Computed values

Sc2RhPtGa4 intermetallic (Amm2)
functional: r2SCAN
bulk resistivity times mean free path along the axis where the product is largest: 16.9 ×10⁻¹⁶ Ω m²